First-principles data

With AM05, we obtain for the Rb₂PdH₂ (001) surface in No. 139 (slab thickness = 6.3 Å) an ionization energy of 1.5 eV.
Calculations on a neutral missing S atom (v_S) (next to 1 S) in a sheet of AsS₂ (30-atom simulation cell) with HISS yield an ionization energy of 6.3 eV.